Calculations on Cu on Ga's site next to interstitial H in zinc-blende GaAs (F-43m) (net spin 1 μB at charge 0 and 0 μB at charge -1) with DD-r2SCAN yield a transition level above valence band (0/-1) of 0.25 eV and a transition level below conduction band (0/-1) of 1.09 eV.
With HSE06 on r2SCAN geometries, we obtain for a Zn atom (bonded to 4 O; to 5 O without the defect; 2.35 Å from the defect) at an O vacancy holding two H (charge +2; as one H on metal and a hydroxyl; the missing O was bonded to 2 In and 2 Zn; nearest metals Zn at 1.9 Å, In at 2.4 Å, Zn at 2.7 Å, In at 2.7 Å and Zn at 3.1 Å) in amorphous In-Zn oxide (In:Zn = 1:2) (remark: such values missed their lab check; a learned potential made the glass) a quadrupole coupling C_Q of ⁶⁷Zn of 21.0 MHz.
With r2SCAN, we obtain for Li-doped rocksalt Zn0.67Mg0.33O with 4.17% cation substitution and charge-compensating vacancies on 2.08% of the oxygen sites (zero stress, one Zn30Mg16Li2O47 special quasirandom structure (SQS)) (remark: the same calculation in HSE06 missed its lab check) a calculated band gap (counting any defect levels) of 1.80 eV.
Calculations on a C atom (in C7H13N2Ti; bonded to H, 2 C and Ti; one of 5 alike) of the adsorbed product of the step N-Ti(C5H5)(NMe2)2* + NH3 → N-Ti(C5H5)(NH2)(NMe2)* + HNMe2 (earlier: TiCp(NMe2)3 binds at N-H and loses NMe2 as HNMe2) on TiN(111) with a full NH adlayer extending the nitrogen sublattice (coverage = 1.08/nm2) with r2SCAN ΔSCF on r2SCAN+rVV10 geometries (remark: not checked against measurements; an idealized termination; the product may have lower forms; the hole is probably overscreened in this small cell; a charge-transfer final state, so the main line may lie higher) yield a core-level C 1s binding-energy shift (relative to C bonded to H, 2 C and Ti in gaseous TiCp(NMe2)3, after adding the adsorbate-free surface's work function) of -1.79 eV and a final-state (screening) part of the C 1s shift (relative to C bonded to H, 2 C and Ti in gaseous TiCp(NMe2)3, after adding the adsorbate-free surface's work function) of -1.51 eV.
With HSE06 on r2SCAN+rVV10 geometries, we obtain for Y/V co-doped orthorhombic Pbcn HfO2 with 3.12% Y and 3.12% V on the cation sites (zero stress, one Hf30YVO64 special quasirandom structure (SQS)) (remark: not checked against measurements) an energy relative to the polar Pca21 phase of -12.2 meV per formula unit.
With r2SCAN, we obtain for an O atom (bonded to 2 In and 2 Ga; 3.62 Å from the defect) at an O vacancy holding one H (charge +1; as H on metal; the missing O was bonded to 4 In; nearest metals In at 1.9 Å, In at 2.3 Å, In at 2.6 Å, In at 2.8 Å and In at 3.3 Å) in amorphous In-Ga-O with In:Ga = 3:1 (remark: not checked against measurements; a learned potential made the glass; without the cell's charged background, about 0.2 eV higher per unit of positive charge; with the core hole its sign may differ) an initial-state O 1s binding-energy shift (relative to its element's mean in the defect-free film) of 0.93 eV and an initial-state O 1s binding-energy shift (relative to the same atom without the defect) of 0.02 eV.
Calculations on the (Hf_Zr + F_O) complex in monoclinic ZrO2 (charge state +1, at the O site coordinated by 3 Zr at 2.05–2.16 Å) with r2SCAN (remark: such values missed their lab check) yield an initial-state O 1s binding-energy shift from the perfect crystal (mean over 2 atoms 3.3 Å from the defect's centre) of 0.21 eV, an initial-state O 1s binding-energy shift from the perfect crystal (one atom 3.5 Å from the defect's centre) of 0.32 eV, an initial-state O 1s binding-energy shift from the perfect crystal (one atom 4.2 Å from the defect's centre) of 0.18 eV, an initial-state O 1s binding-energy shift from the perfect crystal (one atom 4.5 Å from the defect's centre) of 0.29 eV and an initial-state O 1s binding-energy shift from the perfect crystal (one atom 5.2 Å from the defect's centre) of 0.36 eV.
Calculations on adsorbed NH3 → adsorbed NH2 + adsorbed H on Ir(111) bearing 2.5 Me-amd ligands per nm² (1.61 nm² cell, Me-amd: N,N'-dimethylacetamidinate) with harmonic transition-state theory on rev-vdW-DF2 (remark: this method missed its lab check on clean surfaces' barriers; any barrier to entering the layer is left out) yield a log10 of the reaction probability per collision from the gas (300 °C, if the layer doesn't block it) of -4.4.
With rev-vdW-DF2, we obtain for SiH4 adsorbed on Si-terminated PtSi(011) (axes b < a < c) precovered with 6.3 Cl per nm² (1.58 nm² cell) a Si-H bond length within the adsorbate of 1.49 Å.
Calculations on a surface O atom (bonded to Si, and to Al of the adsorbate; 0.5 Å below the adsorbate-free surface's top heavy atom) beside the adsorbed product of the step O-H* + AlMe3 → O-AlMe2* + CH4 on dried amorphous SiO2, with strained, exposed Si and 1.4 free OH per nm² (coverage 0.69 per nm²) with HSE06 ΔSCF on r2SCAN+rVV10 geometries (remark: its lab check passed, but had no case like this; one small patch, and a learned potential made the glass; the surface is metastable, as it has a lower form; the product may have lower forms) yield a core-level O 1s binding energy (from the vacuum level of the adsorbate-free surface, calibrated to one measured line) of 536.58 eV and a core-level O 1s binding-energy shift (relative to the substrate's own line) of -1.58 eV.
With HSE06 on r2SCAN geometries, we obtain for an O atom (bonded to 4 Zn; 3.55 Å from the defect) at an O vacancy holding two H (charge 0; as two H on metals; the missing O was bonded to 1 Ga and 3 Zn; nearest metals Ga at 1.6 Å, Zn at 2.1 Å, Zn at 2.2 Å, Zn at 3.0 Å and Zn at 3.5 Å) in amorphous Ga-Zn-O with Ga:Zn = 1:5 (remark: such values missed their lab check; a learned potential made the glass; includes a lasting rearrangement of the glass) a quadrupole coupling C_Q of ¹⁷O of 3.55 MHz.
Calculations on N on Te's site in Mg3CdTe4 (P-43m) (an ordered alloy, in the growth that favours it most, with chemical potentials relative to the elements of -1.03 eV for N and -1.03 eV for Te) with r2SCAN+rVV10 with HSE06 band edges (remark: not checked against measurements) yield a formation energy with Fermi level at valence band top (charge +1) of 2.98 eV, a formation energy with Fermi level at valence band top (charge -1) of 3.34 eV and a formation energy with Fermi level in mid gap of 1.96 eV.
Calculations on an O atom (bonded to 3 In; 2.79 Å from the defect) at an O vacancy holding one H (charge -1; as H on metal; the missing O was bonded to 2 In and 1 Ga; nearest metals Ga at 1.9 Å, In at 2.2 Å, In at 2.3 Å, In at 3.0 Å and In at 3.6 Å) in amorphous In-Ga-O with In:Ga = 2:1 with r2SCAN (remark: not checked against measurements; a learned potential made the glass; it may ionize in a larger cell; metals trap two of the electrons, and in HSE06 such forms are almost never as stable as charge +1; includes a lasting rearrangement of the glass; without the cell's charged background, about 0.2 eV higher per unit of positive charge; with the core hole its sign may differ) yield an initial-state O 1s binding-energy shift (relative to its element's mean in the defect-free film) of 0.07 eV and an initial-state O 1s binding-energy shift (relative to the same atom without the defect) of 0.16 eV.
Calculations on a wurtzite-type Ga0.67Sc0.33N(0001) capacitor with N-terminated VN(111) electrodes at zero bias (single-domain film 8 cation planes thick, atomically sharp contacts, less abundant cation ordered in zigzag chains, rock-salt VN strained to match the film, interface at the head of the polarization vector) with r2SCAN+rVV10 (remark: not checked against measurements; an electrode reconstructed) yield an areal density of contacts from the film's Ga to the electrode's N of 3.5 per nm², a shortest length of contacts from the film's Ga to the electrode's N of 1.99 Å, a mean length of contacts from the film's Ga to the electrode's N of 1.99 Å, an areal density of contacts from the film's Sc to the electrode's N of 10.6 per nm², a shortest length of contacts from the film's Sc to the electrode's N of 2.33 Å and a mean length of contacts from the film's Sc to the electrode's N of 2.34 Å.
With r2SCAN on r2SCAN+rVV10 geometries, we obtain for a C atom (in C8H13Pt; bonded to 3 C and Pt) of the adsorbed product of the step Pt(MeCp)Me3 → Pt(MeCp)Me2* + Me* on bare Al(111) (coverage 0.91 per nm²) (remark: the product may have lower forms; a charge-transfer final state, so the main line may lie higher) a Bader charge of C (with the core hole, counting its charge) of -1.21 e and an adsorbate's gain of Bader electrons with the core hole (which overstates the charge transfer) of 0.54.
Calculations on Cd on Al's site in wurtzite AlN (P63mc) (charge +1, spin 1, about C1 symmetry, nucleus: Al with 4 N at 1.87 to 1.89 Å, 1.89 Å from the atom with the most spin, the higher in isotropic coupling's size of 2 such) with DD-PBE0 on HSE06 geometries (remark: the isotropic part lacks core polarization) yield an isotropic ²⁷Al hyperfine coupling a of -14.4 MHz and an axial ²⁷Al hyperfine coupling b (A∥ = a + 2b) of 0.69 MHz.
With PBEsol on rescaled r2SCAN geometries, we obtain for a freestanding nanowire (growth direction [100], diameter 0.78 nm) of cubic molybdenum silicide (Mo3Si) (No. 223) (16 atoms per unit cell, composition Mo12Si4) (remark: this method missed its lab check on elements' work functions) a work function of 4.42 eV.
Calculations on the reaction Al(dmap)(CH3)2* → Al(dmap)(CH3)* + CH3* on Al/Cu-terminated θ-CuAl2(101) (dmap: 1-dimethylamino-2-propoxide) with harmonic transition-state theory on r2SCAN+rVV10//rev-vdW-DF2 (remark: the same calculation in rev-vdW-DF2 missed its lab check on barriers; the surface itself rearranges) yield a log10 of the forward rate constant in s⁻¹ (200 °C) of 5.5, a log10 of the forward rate constant in s⁻¹ (300 °C) of 6.6, a log10 of the forward rate constant in s⁻¹ (400 °C) of 7.3, a log10 of the backward rate constant in s⁻¹ (300 °C, per site at unit coverages) of 1.2 and a log10 of the reaction probability per collision from the gas (300 °C) of 0.0.
With r2SCAN on HSE06 geometries, we obtain for the (C_O + C_O) complex in orthorhombic hafnium oxide (HfO2) (No. 29) (charge -1, spin 1/2, on the O site with 4 Hf at a mean 2.18 Å and the O site with 4 Hf at a mean 2.18 Å, about C1 symmetry, nucleus: Hf with 6 O at 2.05 to 2.42 Å and 1 C at 2.52 Å, 2.52 Å from the atom with the most spin) (remark: the electron may be partly the host's own) a net spin on the atom (in its Voronoi cell) of 0.055 electrons.
Calculations on polar orthorhombic (Pca21) ZrO2 with Mg on 6.25% of the cation sites and Mo on 6.25% of the cation sites (stress-free, one quasi-random Zr28Mg2Mo2O64 cell, uniform polarization reversal with oxygen crossing the cation planes, through Pbcm) with r2SCAN (remark: not checked against measurements) yield a switching barrier of 123.3 meV per formula unit, an energy of the reversed state relative to the start, with the dopants left in place of 4.0 meV per formula unit and a spontaneous polarization (half the charge switched along c) of 71.4 μC/cm².
With ωB97X-D3(BJ), we obtain for the gas-phase protolysis SiH(N(CH3)2)3 + HCl → SiCl(N(CH3)2)3 + H2 a Si-Cl distance (new bond in the first product) of 2.09 Å, a Si-Cl Mayer bond order (new bond in the first product) of 1.10, a Hirshfeld charge on the Si in the first product of 0.44 e, a H-H distance (new bond in the second product) of 0.76 Å and a H-H Mayer bond order (new bond in the second product) of 1.00.
With TASK, we obtain for substitutional Hf_Si near the interface of HfO2 with an Si(001) substrate (1.3 Å into the Si from interface 2, the lower (001) face of Si against HfO2, at a site bonded to 4 Si) (remark: one site in one model; includes a wider rearrangement of the stack; not converged with the cell's size; its depth differs with its charge) an effective correlation energy U (charge +1) of -1.15 eV.
With HSE06, we obtain for Al_Ge in alpha-quartz GeO2 (No. 152) (charge +1, spin 1, about C2 symmetry, nucleus: O with 2 Ge at 1.72 to 1.76 Å, 2.74 Å from the atom with the most spin, mean of 2 alike) a principal ¹⁷O hyperfine value (smallest in size) of 1.60 MHz, a principal ¹⁷O hyperfine value (middle in size) of 1.79 MHz, a principal ¹⁷O hyperfine value (largest in size) of -9.97 MHz and a core-polarization part of the isotropic ¹⁷O hyperfine coupling of 3.06 MHz.
Calculations on an In atom (bonded to 6 O at 2.05 to 2.43 Å) in amorphous indium gallium zinc oxide with an atomic ratio of In:Ga:Zn = 2:1:2 (quenched, defect-free, sample ID 6) with r2SCAN with semicore states (remark: such values missed their lab check, which had only other elements; a learned potential made the glass) yield a quadrupole coupling C_Q of ¹¹⁵In of -317 MHz.